DFT results

Calculations on an O vacancy near the interface of orthorhombic Hf0.5Zr0.5O2(100) on amorphous Al2O3 (0.1 Å into the orthorhombic Hf0.5Zr0.5O2 from interface 2, at a site bonded to 1 Al + 1 Hf + 1 Zr) with HISS (remark: one site in one model; shallow levels aren't counted) yield a most stable charge state for E_F at the valence band maximum of orthorhombic Hf0.5Zr0.5O2 of 2 e and a stable charge state with the Fermi level at the CBM of orthorhombic Hf0.5Zr0.5O2 of 0.00 e. Calculations on an O vacancy with added H near the interface of orthorhombic Hf0.5Zr0.5O2(100) on amorphous SiO2 (5.9 Å into the orthorhombic Hf0.5Zr0.5O2 from interface 1) with TASK (remark: one site in one model; shallow levels aren't counted; the passivant doesn't stay bonded at the defect; a nearby site is lower; a lower state of another sort isn't counted; its depth differs with its charge) yield a most stable charge state for E_F at the valence band maximum of orthorhombic Hf0.5Zr0.5O2 of 3 e and a stable charge state with the Fermi level at the CBM of orthorhombic Hf0.5Zr0.5O2 of -1 e.